Simulation summary

When AuCsSiS3 (#12) is calculated with r2SCAN+rVV10, the electron occupation of the 5p subshell per cesium atom is 6.0, the cesium 5p band centre (filled states only, valence band top at zero) is -7.89 eV, the electron occupation of the 5d subshell per gold atom is 9.6, the gold 5d band centre (filled states only, valence band top at zero) is -2.97 eV, the electron occupation of the 3p subshell per silicon atom is 2.2 and the electron occupation of the 3p subshell per sulfur atom is 4.7.
We ran DFT-r2SCAN on Ag3Mg2Ca3 (#193) and found that its volume-normalized absorption cross section of a small nanosphere in water (400–700 nm) is 32 μm²/μm³ and its volume-normalized absorption cross section of a small nanosphere in water (700–1350 nm) is 4.3 μm²/μm³.
We ran DFT-HSE06 on ThSrTl2Cl8 (#47) and found that its calculated direct gap Eg^dir is 4.29 eV, its calculated Eg (with SOC) is 4.25 eV and its calculated minimum direct band gap with spin-orbit coupling is 4.25 eV.
We ran DFT-r2SCAN on Ba5V3O12F (P63/m) and found that its average Ba Bader charge is 1.65 e, its average V Bader charge is 2.22 e, its average O Bader charge is -1.17 e and its average F Bader charge is -0.86 e.